Task: estimate the DFT-r2SCAN result for Ti2PdGe2 (space group C2/m).
Answer: E_form -0.60 eV atom⁻¹

Task: estimate the DFT-r2SCAN result for SmNi9In2 (space group P4/mbm).
Answer: E_form -0.21 eV atom⁻¹

Q: What does DFT-r2SCAN give for BaMg2V2O8 (space group R-3)?
A: The E_form is -2.96 eV atom⁻¹.

Q: What does DFT-r2SCAN give for ZrTi3Fe2 (space group P4/mmm)?
A: The E_form is -0.09 eV atom⁻¹.

Task: estimate the r2SCAN+rVV10 result for Bi3Sb2 (space group Cm).
Answer: E_form -0.01 eV atom⁻¹

Q: What does r2SCAN+rVV10 give for RbLuCdTe3 (space group Cmcm)?
A: The E_form is -1.21 eV atom⁻¹.

Task: estimate the DFT-r2SCAN result for NbCo2Rh (space group P4/mmm).
Answer: E_form -0.20 eV atom⁻¹

Task: estimate the DFT-r2SCAN result for ScSi (space group Cmcm).
Answer: E_form -0.83 eV atom⁻¹

Q: What does DFT-r2SCAN give for La2RuRhP2O2 (space group P-4m2)?
A: The E_form is -2.29 eV atom⁻¹.

Task: estimate the r2SCAN+rVV10 result for CsKLiBi (space group R3m).
Answer: E_form -0.49 eV atom⁻¹

Task: estimate the r2SCAN+U+rVV10 result for C7H9CoNO7 (space group P-1).
Answer: E_form -0.73 eV atom⁻¹

Q: What does r2SCAN+rVV10 give for K3PoF (space group Pm-3m)?
A: The E_form is -1.89 eV atom⁻¹.

Task: estimate the DFT-r2SCAN result for EuYSi2O7 (space group C2).
Answer: E_form -3.33 eV atom⁻¹

Task: estimate the DFT-r2SCAN result for GdCrOSe2 (space group C2/m).
Answer: E_form -2.08 eV atom⁻¹

Task: estimate the DFT-r2SCAN result for SrNiCuAl5 (space group Imm2).
Answer: E_form -0.42 eV atom⁻¹

Task: estimate the r2SCAN+rVV10 result for NaPaCl6 (space group R-3).
Answer: E_form -2.19 eV atom⁻¹

Task: estimate the r2SCAN+U+rVV10 result for BaCu2MnCl8 (space group C2/m).
Answer: E_form -1.42 eV atom⁻¹

Q: What does DFT-r2SCAN give for FeRhIrPd (space group P4mm)?
A: The E_form is -0.05 eV atom⁻¹.

Task: estimate the DFT-r2SCAN result for Ga6Cr4Se15 (space group Cm).
Answer: E_form -0.71 eV atom⁻¹

Q: What does r2SCAN+rVV10 give for K2TlSmI6 (space group R3)?
A: The E_form is -1.45 eV atom⁻¹.

Task: estimate the DFT-r2SCAN result for ScTi2N (space group Cmmm).
Answer: E_form -1.02 eV atom⁻¹

Q: What does DFT-r2SCAN give for Sr2Zn3In4Al (space group P-4m2)?
A: The E_form is -0.37 eV atom⁻¹.

Task: estimate the r2SCAN+rVV10 result for TaSe2 (space group P6_3mc).
Answer: E_form -0.91 eV atom⁻¹

Task: estimate the DFT-r2SCAN result for Hf5MnSb2 (space group I4/mcm).
Answer: E_form -0.45 eV atom⁻¹

Task: estimate the DFT-r2SCAN result for Sc3MnPd2 (space group Pmmm).
Answer: E_form -0.62 eV atom⁻¹

Q: What does DFT-r2SCAN give for TaNi8 (space group I4/mmm)?
A: The E_form is -0.13 eV atom⁻¹.

Q: What does r2SCAN+rVV10 give for SrCaPu2Te4 (space group P2/m)?
A: The E_form is -1.68 eV atom⁻¹.

Task: estimate the DFT-r2SCAN result for Rb2RuTe3O12 (space group R-3m).
Answer: E_form -1.32 eV atom⁻¹

Q: What does r2SCAN+rVV10 give for Ba6NiPt2 (space group C2/m)?
A: The E_form is -0.41 eV atom⁻¹.

Task: estimate the r2SCAN+rVV10 result for Na2CaPbBr6 (space group R3).
Answer: E_form -1.70 eV atom⁻¹

Task: estimate the r2SCAN+rVV10 result for Cs2TcP2 (space group Ibam).
Answer: E_form -0.57 eV atom⁻¹

Q: What does DFT-r2SCAN give for Sr2AgSi3 (space group Fddd)?
A: The E_form is -0.53 eV atom⁻¹.